First-principles data

r2SCAN meta-GGA predicts that BaRh2Ge2As4 (P21/c) (spin polarisation off) has a cell volume per atom of 22 Å3/atom.
r2SCAN meta-GGA predicts that Nb2MoO6 (P-1) has a net spin moment of 0.0 μB per atom.
r2SCAN+U predicts that MnAuF3 (P1) has a formation enthalpy of -2.2 eV/atom.
r2SCAN meta-GGA predicts that CaP4 (P21/c) has a net spin moment of 0.0 μB per atom.
r2SCAN meta-GGA gives BaMgSn2Se6 (Pnma) (spin polarisation off) a formation enthalpy of -1.0 eV/atom.
r2SCAN meta-GGA gives La4YTi4N10 (C2/m) a crystal density of 5.77 g/cc, an energy relative to the most stable decomposition products of 347 meV/atom, an atomization energy per atom of 5.95 eV/atom and a DOS at EF of 0.23 per eV per atom.
HSE06 hybrid DFT gives K2SrTc2O5F2 (I4/mmm) a formation enthalpy of -2.2 eV/atom.
r2SCAN+rVV10 gives Fe(CH6N3)2(SO4)2F (C2/c) a crystal density of 2.15 g/cc, an energy relative to the most stable decomposition products of 30 meV/atom and an atomization energy per atom of 4.24 eV/atom.
r2SCAN meta-GGA predicts that AgCuPdO2 (C2/m) has a crystal density of 8.14 g/cc, an energy relative to the most stable decomposition products of 198 meV/atom, an atomization energy per atom of 3.68 eV/atom and a DOS at EF of 0.04 per eV per atom.
r2SCAN meta-GGA predicts that SrCaMoTe4 (Pbam) has a net spin moment of 0.3 μB per atom.
AMSET (on r2SCAN's bands) gives CdZnSe2 (I-42d) (light: lamp, lifetime: 1, gap: HSE06, bands: semilocal) a μe in the photovoltaic cell of 466.4 cm² V⁻¹ s⁻¹ and a hole drift mobility in the PV cell of 28.3 cm² V⁻¹ s⁻¹.
r2SCAN+rVV10 gives Ga(CO3)F (P-1) a formation enthalpy of -1.9 eV/atom.
r2SCAN meta-GGA predicts that Nb2O3 (Pbcn) has a cell volume per atom of 11 Å3/atom.
r2SCAN meta-GGA gives TaVNi4 (P4/mmm) a cell volume per atom of 12 Å3/atom.
r2SCAN meta-GGA predicts that the (211) surface of Heusler Rh2MnGe (Fm-3m) has a γ_surf of 1.8 J/m2.
r2SCAN meta-GGA predicts that Co3NiSn2 (P21/m) has a cell volume per atom of 14 Å3/atom.